Simulation summary

According to optB88-vdW, Mg₃Cd₃Se₅Te in P3m1 (-2.4% uniaxial strain along [0001]) has a calculated band gap of 0.52 eV.
At the evGW0@r2SCAN level, K3H2F in P-3m1 shows a calculated band gap of 6.84 eV.
According to optB88-vdW, In₂B₂O₄SeS in Cm has a calculated band gap of 1.44 eV.
At the HSE level, Ga₂Al₂B₃Sb₇ in I-4m2 shows a calculated band gap of 0.58 eV.
According to r²SCAN, LaRhNiGa2 in I-4m2 (on the lattice of SrRhNiGa2) has a calculated band gap of 0.00 eV.
At the HSE level, BaInCu₂ in R3m shows a calculated band gap of 0.00 eV.
At the HSE level, TaAuCuZn in F-43m (on the lattice of HfAuCuZn) shows a calculated band gap of 0.00 eV.
At the HISS+SOC level, Cs₂ThSnS₄ in P2/m shows a calculated band gap of 1.99 eV.
At the rev-vdW-DF2 level, ZrTaSnS₆ in P3m1 (on the lattice of ZrTaSnSe6) shows a calculated band gap of 0.00 eV.
At the GGA-PBEsol level, NbPtZn in Cmcm shows a calculated band gap of 0.00 eV.
At the r2SCAN+SOC level, SrCdIn in Imm2 shows a calculated band gap of 0.00 eV.
According to HSE, CsAuS₃ in C2/c has a calculated band gap of 3.00 eV.
At the optB86b-vdW level, Cr₂Ta₂C₃ in C2/m shows a calculated band gap of 0.00 eV.
At the HSE level, ReB in Pnma shows a calculated band gap of 0.00 eV.
At the GGA-PBEsol level, W₂V₃C₅ in P-6m2 shows a calculated band gap of 0.00 eV.
At the HSE level, MnIrCoGe in F-43m shows a calculated band gap of 0.00 eV.
According to HSE, KMg4SbBi2 in P4/mmm (+1.6% uniaxial strain along [001]) has a calculated band gap of 1.25 eV.
According to GGA-PBEsol, AlB2-type NbB2 in P6/mmm (+1.2% shear strain between [11-20] and [0001]) has a calculated band gap of 0.00 eV. Experiment gives unstrained NbB2 (AlB2 type, P6/mmm) a band gap of 0 eV (a metal, no gap).
At the HISS level, Cs₂K₂NaLi₃Te₄ in Fmm2 shows a calculated band gap of 3.18 eV.
At the QSGW level, Ti₃Pt₃GeSi₂ in Imm2 shows a calculated band gap of 1.52 eV.
At the GGA-PBEsol level, BaTiO3 in Amm2 (+1.5% shear strain between [010] and [001]) shows a calculated band gap of 2.06 eV. Experimentally, unstrained BaTiO3 (perovskite, P4mm) has a band gap of 3.3 eV (approximate).
According to GW (G0W0 from PBE), Li₂HgSe₂ in I4/mmm has a calculated band gap of 1.67 eV.
According to HSE, MgCd₄SSe₄ in R3m has a calculated band gap of 1.78 eV.
According to HSE, BaPbCdO₂Br₂ in Cm has a calculated band gap of 3.83 eV.
According to DSH, BeCdZn2S4 in R3m (+3% biaxial strain in the (0001) plane, other dimensions held) has a calculated band gap of 3.40 eV.
At the TASK level, HIrS₂ in P3m1 shows a calculated band gap of 2.18 eV.
According to r²SCAN, ZnSiP₂ (zinc silicon phosphide) in Pna2₁ has a calculated band gap of 1.75 eV. In the lab, ZnSiP2 (chalcopyrite, I-42d) shows a band gap of 2.07 eV.
According to HSE, ordered Sn₀.₃Si₀.₇ in R3m (remark: doubtful) has a calculated band gap of 0.40 eV.
At the HISS level, Mo2AuC in P63/mmc shows a calculated band gap of 0.00 eV.
According to GGA-PBEsol, NaPbSb in P63mc has a calculated band gap of 0.00 eV.
According to mBJ, RbCdP in P4/nmm has a calculated band gap of 1.57 eV.
At the MS1 level, CsCuF₅ in C2/m (on the lattice of CsAgF5) shows a calculated band gap of 0.00 eV.